When As on In's site in InGaAs2 [I-42d] is calculated with r2SCAN+rVV10 with HSE06 band edges, the zero phonon line (hole capture at charge 0) is 0.55 eV, the relaxation energy (hole capture at charge 0) is 0.12 eV, the mean phonon energy (hole capture at charge 0) is 23 meV, the lower bound on the Huang Rhys factor (hole capture at charge 0) is 5.3, the classical barrier to nonradiative capture (hole capture at charge 0) is 0.38 eV and the emission peak if radiative (hole capture at charge 0) is 0.43 eV. We ran r2SCAN with HSE06 band edges on P on Al's site in InAlP2 [I-42d] and found that its unpaired electrons (charge +2) is 0.00, its unpaired electrons (charge +1) is 1, its unpaired electrons (charge 0) is 0.00 and its unpaired electrons (charge -1) is 1.